crystal & symmetry & system & method & result \\
\hline
Zn2PtO4 & Cmmm & - & r2SCAN & lattice thermal conductivity along the a axis at room temperature from the Boltzmann transport equation with r2SCAN 3.52 W/m-K; r2SCAN lattice thermal conductivity κL in the b direction at room temperature from the phonon Boltzmann equation 2.70 W/m-K; c-axis phonon thermal conductivity κph at room temperature (Boltzmann transport equation, r²SCAN meta-GGA) 8.09 W/m-K; phonon MFP at 50% of cumulative κL at room temperature from the Boltzmann transport equation with r2SCAN 7.6 nm; mean κ_lat at room temperature with no phonon–isotope scattering (r2SCAN phonon BTE) 4.81 W/m-K; four-phonon contribution to the total scattering rate of heat-carrying phonons at room temperature (BTE, r2SCAN) 14.6 % \\
Ca3Sc4O8 (210) & P4332 & - & r2SCAN & workfunction 2.93 eV \\
YB3C3 & Pmma & - & r2SCAN & compression modulus 162 GPa \\
AlSnO2(BO3) & Cmc21 & - & HSE06 & computed smallest valence-to-conduction band separation at the same k-point 4.30 eV; computed SOC-corrected band gap 4.26 eV \\
LaAlN2 & P3121 & - & r2SCAN, for one domain at 0 K & absolute c-axis piezoelectric strain coefficient d33 0.0 pC/N \\
Ba2CaSb2 & Pnma & - & r2SCAN+rVV10 & computed smallest valence-to-conduction band separation at the same k-point 0.57 eV \\
V3C8O6 & P-31m & - & PBEsol & density 3.12 g/cm³; formation energy with respect to competing phases 83 meV per atom; D(EF) 0.26 per eV per atom \\
RhIrWO6 & P321 & - & r2SCAN+U & compression modulus 228 GPa \\
Nb6Bi & P4/nmm & - & r2SCAN & enthalpy of formation 0.00 eV atom⁻¹ \\
ordered Ga0.5Al0.5As & P3m1 & - & r2SCAN+rVV10 & magnetization M 0.00 μB per atom \\
ordered Mg0.75Cd0.25Se0.125S0.875 & I4/mmm & - & Boltzmann equation in r2SCAN & lattice thermal conductivity anisotropy κ_max/κ_min at room temperature (r2SCAN) 1.1; r2SCAN phonon thermal conductivity κph in the direction of poorest heat conduction at room temperature 4.16 W/m-K; mean fractional phonon linewidth ⟨Γ/ω⟩ at room temperature from r²SCAN 3.4 %; average κL at room temperature (BTE, r2SCAN) 4.33 W/m-K \\
ordered In0.5Al0.5Sb & I-42d & temperature: 300, grain: 30 & Boltzmann equation in r2SCAN+rVV10 & average κL at room temperature (BTE, r2SCAN) 14.50 W/m-K; lattice thermal conductivity along the least conductive direction at room temperature (BTE, r2SCAN) 13.52 W/m-K; lattice thermal conductivity anisotropy ratio κ_max/κ_min at room temperature (BTE, r2SCAN) 1.11; average frequency-normalised phonon linewidth at room temperature (Boltzmann transport, r2SCAN) 0.59 %; off-diagonal share of the lattice thermal conductivity at room temperature from r2SCAN Boltzmann transport 0.70 %; average lattice thermal conductivity at room temperature for a grain size of 30 nm (BTE, r2SCAN) 2.55 W/m-K \\